[transition-state theory on r2SCAN+rVV10] amorphous SiO2 surface bearing 4.1 OH groups per nm², reaction O-H* + Ru(tmm)(CO)3 → O-Ru(CO)3(tmm·H)* (Ru(tmm)(CO)3 = tricarbonyl(trimethylenemethane)ruthenium) at a full inhibitor layer of butyltrihydroxysilane (bound by Si(nBu)(OH)3 + H* → SiC4H11O2* + H2O; 2.8 per nm²), 1.45 nm² periodic slab, gas held at 10 Pa (remark: not checked against measurements; from a constrained structure, not a true saddle; one patch of a glass that a learned potential made; the slab has a lower form; the true top may be higher; with estimated vibrations): Arrhenius activation energy referenced to the adsorbed state at 250 °C = 0.58 eV, log10(A / s⁻¹) for the reaction from the adsorbed state at 250 °C = 11.9, log10(k/s⁻¹) from the adsorbed state at 250 °C = 6.3, log10(k_−1/s⁻¹) for the reverse step at 250 °C = 11.1, log10 of the site-normalised forward rate (s⁻¹) at 250 °C, reverse step neglected = -1.5
[HISS] an O vacancy holding one H in amorphous In-Ga-Zn oxide (In:Ga:Zn = 3:1:2), mean over sites (remark: a learned potential made the glass; not checked against measurements; in r2SCAN it would probably ionise first at some sites): easiest single-hop barrier for conversion of metal-bound hydrogen to hydroxyl, charge state +1 = 1.44 eV, minimum single-hop migration barrier of H among metal sites, q = +1 = 1.61 eV
[r2SCAN] O vacancy near the interface between monoclinic HfO2(001) and amorphous SiO2, HfO2 on top, 0.8 Å into the monoclinic HfO2 from interface 2, at a site bonded to 2 Hf, Fermi level at the VBM of monoclinic HfO2, against O2 molecules (remark: one site in one model; not checked against measurements): E_form(q = +2) = 0.34 eV, E_form(q = +1) = 3.19 eV, E_form(q = 0) = 6.66 eV, E_form(q = -1) = 11.23 eV
[detailed balance with unit sticking on r2SCAN+rVV10//rev-vdW-DF2] Al(C2H5)2I adsorbed on Al-terminated γ-TiAl(110) (remark: the same calculation in rev-vdW-DF2 missed its lab check on binding energies; some starts fell apart, so it may be short-lived; the slab's lower magnetic state isn't used): log10 k_des (s⁻¹) at 200 °C = 1.6, log10 k_des (s⁻¹) at 300 °C = 4.5, log10 k_des (s⁻¹) at 400 °C = 6.5
[PBEsol ΔSCF on r2SCAN+rVV10 geometries] clean Cu(111) surface, C atom (bonded to H and 2 C; one of 5 alike) of intact adsorbed PhSH, θ = 1.14 nm⁻² (remark: not checked against measurements): core-level C 1s binding-energy shift (relative to C bonded to H and 2 C in gaseous PhSH, 1.39 and 1.39 Å from its heavy neighbours, after adding the adsorbate-free surface's work function) = -0.98 eV
[HSE06 on r2SCAN geometries] amorphous oxide with a metal composition of In:Ga:Zn = 1:3:6, Zn atom (bonded to 4 O; 3.42 Å from the defect) at an O vacancy holding one H (charge +1; as H on metal; the missing O was bonded to 2 Ga and 2 Zn; nearest metals Ga at 1.9 Å, Zn at 2.1 Å, Zn at 2.5 Å, Ga at 3.0 Å and Zn at 3.1 Å) (remark: such values missed their lab check; a learned potential made the glass): zinc-67 quadrupolar coupling C_Q = 22.0 MHz
[PBEsol] supported Co_5 cluster on bare TiN(111), Ti-terminated, lowest-energy 3D or upright configuration (remark: the slab's magnetism may be an artefact): shortest Co-Co internuclear distance in the cluster = 2.25 angstrom, shortest distance to a surface Ti atom = 2.32 angstrom, Bader net charge on the supported cluster (positive = electron-deficient) = -2.40 e, net spin magnetisation of the cluster by Hirshfeld partitioning = 6.1 μ_B, E_adh (vs. isolated cluster at its as-adsorbed geometry, positive if bound) = 11.78 eV
[HSE06 on r2SCAN+rVV10 geometries] rs-Ga0.75Sc0.25N with 2.08 cation% La, no applied stress, one SQS realization with cell contents Ga35Sc12LaN48 (remark: this method missed its lab check): calculated energy gap (counting any defect levels) = 2.4 eV
[r2SCAN + T-matrix and Boltzmann transport] beta-Si3N4, hydrogen atom occupying a nitrogen lattice site (HN), N site at Wyckoff 2c (3-fold axis), q = +2, without phonon–carrier scattering, defect density 1e20 cm⁻³ (remark: this method missed its lab check on dopants that give free carriers; the defect's scattering is probably a little low; this method makes the pure crystal's conductivity far too high; rough, as a distortion around the defect is nearly unstable): κ_L (⊥ c, 300 K) = 74.8 W m⁻¹ K⁻¹, c-axis lattice thermal conductivity κ_L at 300 K = 151 W m⁻¹ K⁻¹
[r2SCAN+rVV10] GaEt3 adsorbed on bare NiAl(110), 1.08 intact molecules per nm² (remark: at best metastable, as a reacted form is lower in r2SCAN+rVV10): surface deformation energy = 0.13 eV, ΔE_def of the adsorbate = 1.31 eV, interaction energy of the deformed adsorbate and surface = -2.43 eV, change in nonlocal dispersion energy on adsorption = -0.65 eV
[r2SCAN-D4/SMD//B3LYP-D4] the aqueous cleavage of the Si-Ge bond of SiH2(OH)-Ge(GeH3)3 (a cluster model of SiGe) by OH⁻, 3 further explicit waters, etchant at 1 mol/L, associative path (remark: this method missed its lab check; the change with temperature is unreliable; ωB97M-V's barriers for Ge and SiGe are far above those from measured etch rates): log10 k (Eyring, per bond, k in s⁻¹, 80 °C, 1 M etchant) = 4.7
[r2SCAN] AlN with 33.3% cation-site Cr doping in the layered-hexagonal (h-BN-type) phase, layers held planar, no applied stress, one SQS realization with cell contents Al32Cr16N48 (remark: not checked against measurements; an electronic state is unsure): lattice constant a = 3.356 angstrom, unit-cell dimension along the c axis = 4.130 angstrom
[PBEsol on rescaled r2SCAN geometries (VASP)] cubic Si [Fd-3m], Cu in an interstitial site at the coherent twin boundary with (111) twin plane, q = +1 (remark: not checked against measurements): defect–fault interaction energy at the energetically preferred fault site, negative if attractive = -0.029 eV
[PBEsol] 3C-SiC, chlorine atom occupying a carbon lattice site (ClC), q = +3 (remark: from a small supercell, whose images affect the defect strongly): Cl–Si interatomic distance (4 closest Si neighbours) = 2.27 angstrom, Cl–Si bond-stretching force constant (4 nearest Si neighbours) = 3.2 eV/Å²
[r2SCAN] TiSi2 [Fddd], Re on Ti's site, with a the shortest axis and c the longest: defect relaxation volume (192-site supercell) = -5.8 Å3, nearest defect atom–Si distance = 2.54 angstrom, Bader charge on the Re point-defect atom = -0.60 e
[LDA on r2SCAN+rVV10 geometries] freestanding Hf0.5Zr0.5O2 membrane with (001) faces and 4 cation layers, derived from the polar oIII polymorph (Pca2_1), polar axis ∥ c, alternating Hf/Zr planes, relaxed in-plane cell, as-cut areas, clean, +/− faces from as-cut P (remark: not checked against measurements): total energy of the corresponding bulk phase relative to the bulk m-phase (P21/c) = 43.9 meV per cation
[B2GP-PLYP-D3(BJ)//ωB97X-D3(BJ)] gaseous PH2Cl, name: chlorophosphine: vertical ionization potential = 10.17 eV
[r2SCAN] amorphous InGaZnO4 (cooled at 3 K/ps), Ga atom (bonded to 4 O at 1.83 to 1.86 Å) (the lower in coupling of 2 such), defect-free, quenched sample 7 (remark: such values missed their lab check; a learned potential made the glass): C_Q (e²qQ/h) of ⁷¹Ga = -14.9 MHz, asymmetry η_Q of the quadrupole coupling tensor = 0.81
[r2SCAN ΔSCF on r2SCAN+rVV10 geometries] Ru(0001), with a quarter layer of O in hcp hollows (2×2), Cl atom (bonded to Al, and to Ru of the surface) of intact adsorbed AlMe2Cl, coverage 0.99 per nm² (remark: its lab check passed, but had no case like this): Cl 2p3/2 binding energy (referenced to the Fermi level, calibrated to one measured line) = 198.41 eV
[r2SCAN + transition-state theory] hydrogen interstitial (H_i) in amorphous Ga-Zn oxide with Ga:Zn = 1:1, sample mean (remark: a learned potential made the glass; the activation energy is too high, to judge by measurements): Arrhenius activation energy of the defect diffusivity (q = +1, 100–400 °C) = 1.12 eV
[scalar-relativistic CCSD(T)] two-atom system of uncharged Ru and Cd in free space, collision: head-on, energy: CM frame, electronic state: lowest found (remark: not checked against measurements): apsis of the collision at 1 eV = 2.173 angstrom, apsis of the collision at 3 eV = 1.986 angstrom, apsis of the collision at 10 eV = 1.741 angstrom, apsis of the collision at 30 eV = 1.481 angstrom, apsis of the collision at 100 eV = 1.191 angstrom, apsis of the collision at 300 eV = 0.935 angstrom
[BEEF-vdW on rescaled rev-vdW-DF2 geometries] Ag substituting for one Mo atom 4.0 Å beneath the stepped Mo(321) surface (remark: the same calculation in rev-vdW-DF2 missed its lab check on pure metals): substitutional formation energy E_form (Ag supplied by solid silver, Mo removed to solid molybdenum) = 1.98 eV
[rev-vdW-DF2//r2SCAN+rVV10] NF3 on the hydroxylated (0001) surface of hexagonal La2O3 carrying 10.0 OH groups per nm², 0.83 intact molecules per nm² (remark: not checked against measurements; one of several forms of this termination; the surface is metastable, as it has a lower form; at best metastable, as a reacted form is lower in r2SCAN+rVV10): electronic adsorption energy ΔE_ads, exothermic negative = -0.20 eV
[RPBE ΔSCF on r2SCAN+rVV10 geometries] (111)-oriented CoSi2 with a bare surface ending in the atomic planes Si, Co, Si, F atom (bonded to Si of the surface) of reacted BF3 (split into BF2 (on Co) and F (on Si)), θ = 0.91 nm⁻² (remark: not checked against measurements; other products may be lower): F 1s binding energy plus the adsorbate-free surface's work function minus the 1s binding energy of F bonded to B in gaseous BF3 = -5.04 eV